First-principles data

Crystal & Case & Method & Remark & Electronic energy difference (singlet minus triplet) [eV] \\
\hline
gaseous Ir(PMe3)⁺ & triplet, cation of: (trimethylphosphine)iridium & B2GP-PLYP-D3(BJ)//ωB97X-D3(BJ) & the singlet is spin-contaminated, so the true gap is probably about twice this & 0.26 \\
gaseous MoCpF2⁺ & triplet, cation of: (cyclopentadienyl)difluoromolybdenum & PBE0-D3(BJ)//ωB97X-D3(BJ) & the singlet is spin-contaminated, so the true gap may differ much; a ground state's spin is unsure & 0.21 \\
gaseous Mo(NtBu)H2 & name: (tert-butylimido)dihydridomolybdenum & B2GP-PLYP-D3(BJ)//ωB97X-D3(BJ) & the singlet is spin-contaminated, so the true gap is probably about twice this & 0.24 \\
gaseous RhF2⁻ & triplet, anion of: rhodium difluoride & r2SCAN-D4//ωB97X-D3(BJ) & the singlet is spin-contaminated, so the true gap is probably about twice this & 0.47 \\
gaseous Sn(allyl)⁻ & triplet, rearranged, anion of: (allyl)tin & ωB97M-V//ωB97X-D3(BJ) & - & 0.26 \\
gaseous Mo(O)H2 & name: dihydridooxomolybdenum & B2GP-PLYP-D3(BJ)//ωB97X-D3(BJ) & the singlet is spin-contaminated, so the true gap is probably about twice this & 0.30 \\
gaseous Ti(NEt2)2 & name: bis(diethylamido)titanium & r2SCAN-D4//ωB97X-D3(BJ) & the singlet is spin-contaminated, so the true gap is probably about twice this & 0.34 \\
gaseous TeS & name: tellurium monosulfide & PBE0-D3(BJ)//ωB97X-D3(BJ) & the singlet is spin-contaminated, so the true gap is probably about twice this & 0.22 \\
gaseous Zr(OMe)⁺ & triplet, cation of: methoxozirconium & r2SCAN-D4//ωB97X-D3(BJ) & the singlet is spin-contaminated, so the true gap is probably about twice this & 0.21 \\
gaseous Ge(SH)⁻ & triplet, anion of: (sulfanyl)germanium & B2GP-PLYP-D3(BJ)//ωB97X-D3(BJ) & the singlet is spin-contaminated, so the true gap is probably about twice this & 0.20 \\
gaseous In(NMe3)⁻ & triplet, anion of: (trimethylamine)indium & B2GP-PLYP-D3(BJ)//ωB97X-D3(BJ) & the singlet is spin-contaminated, so the true gap is probably about twice this; more diffuse functions might bind the anion more; the ion is at best metastable & 0.12 \\
gaseous Ni(MeCp)H & name: hydrido(methylcyclopentadienyl)nickel & PBE0-D3(BJ)//ωB97X-D3(BJ) & the singlet is spin-contaminated, so the true gap is probably about twice this & 0.40 \\
gaseous CuCl(OH)⁺ & triplet, cation of: chloro(hydroxo)copper & B2GP-PLYP-D3(BJ)//ωB97X-D3(BJ) & the singlet is spin-contaminated, so the true gap is probably about twice this; a ground state's spin is unsure; an electronic state is unsure & -1.00 \\
gaseous NiCl2(py) & name: dichloro(pyridine)nickel & ωB97M-V//ωB97X-D3(BJ) & the singlet is spin-contaminated, so the true gap is probably about twice this & 0.53 \\
gaseous MoO(OH)2 & name: dihydroxooxomolybdenum & B2GP-PLYP-D3(BJ)//ωB97X-D3(BJ) & the singlet is spin-contaminated, so the true gap may differ much; a ground state's spin is unsure & 0.12 \\
gaseous PtO(OH)⁻ & triplet, anion of: hydroxooxoplatinum & B2GP-PLYP-D3(BJ)//ωB97X-D3(BJ) & the singlet is spin-contaminated, so the true gap is probably about twice this & 0.21 \\
gaseous IO⁺ & triplet, cation of: iodine monoxide & PBE0-D3(BJ)//ωB97X-D3(BJ) & the singlet is spin-contaminated, so the true gap is probably about twice this & 0.33 \\
gaseous Ta(SH) & name: (sulfanyl)tantalum & PBE0-D3(BJ)//ωB97X-D3(BJ) & the singlet is spin-contaminated, so the true gap is probably about twice this; a ground state's spin is unsure & 0.32 \\
gaseous Ir(MeCp)(CO) & name: carbonyl(methylcyclopentadienyl)iridium & PBE0-D3(BJ)//ωB97X-D3(BJ) & the singlet is spin-contaminated, so the true gap may differ much; a ground state's spin is unsure & 0.06 \\
gaseous NiOCl⁻ & triplet, anion of: chlorooxonickel & ωB97M-V//ωB97X-D3(BJ) & the singlet is spin-contaminated, so the true gap is probably about twice this & 0.51 \\
gaseous SiBr⁻ & triplet, anion of: bromosilylidyne radical & r2SCAN-D4//ωB97X-D3(BJ) & the singlet is spin-contaminated, so the true gap is probably about twice this & 0.18 \\
gaseous WF(NH2) & name: amidofluorotungsten & r2SCAN-D4//ωB97X-D3(BJ) & the singlet is spin-contaminated, so the true gap is probably about twice this; a ground state's spin is unsure & -0.10 \\
gaseous Mo(iPrCp)H & name: hydrido(isopropylcyclopentadienyl)molybdenum & r2SCAN-D4//ωB97X-D3(BJ) & the singlet is spin-contaminated, so the true gap is probably about twice this; a ground state's spin is unsure & 0.24 \\
gaseous MoI5⁻ & triplet, anion of: molybdenum pentaiodide & ωB97M-V//ωB97X-D3(BJ) & the singlet is spin-contaminated, so the true gap is probably about twice this & 0.37 \\
gaseous IrFCl3⁻ & triplet, anion of: trichlorofluoroiridium & r2SCAN-D4//ωB97X-D3(BJ) & the singlet is spin-contaminated, so the true gap is probably about twice this & 0.24 \\
gaseous MoHCl4⁻ & triplet, anion of: tetrachlorohydridomolybdenum & r2SCAN-D4//ωB97X-D3(BJ) & the singlet is spin-contaminated, so the true gap is probably about twice this & 0.39 \\
gaseous MoO2Br⁻ & triplet, anion of: bromodioxomolybdenum & ωB97M-V//ωB97X-D3(BJ) & the singlet is spin-contaminated, so the true gap may differ much; a ground state's spin is unsure & 0.09 \\
gaseous Si(NiPr2)⁻ & triplet, anion of: (diisopropylamido)silicon & ωB97M-V//ωB97X-D3(BJ) & the singlet is spin-contaminated, so the true gap may differ much; a ground state's spin is unsure; more diffuse functions might bind the anion more & 0.00 \\
gaseous VBr2⁺ & triplet, cation of: vanadium dibromide & ωB97M-V//ωB97X-D3(BJ) & the singlet is spin-contaminated, so the true gap is probably about twice this & 0.48 \\
gaseous V(SH)3 & name: tris(sulfanyl)vanadium & r2SCAN-D4//ωB97X-D3(BJ) & the singlet is spin-contaminated, so the true gap is probably about twice this & 0.42 \\
gaseous AsS⁻ & triplet, anion of: arsenic monosulfide & r2SCAN-D4//ωB97X-D3(BJ) & the singlet is spin-contaminated, so the true gap is probably about twice this & 0.22 \\
gaseous RhF6⁻ & triplet, anion of: rhodium hexafluoride & PBE0-D3(BJ)//ωB97X-D3(BJ) & the singlet is spin-contaminated, so the true gap is probably about twice this & 0.28 \\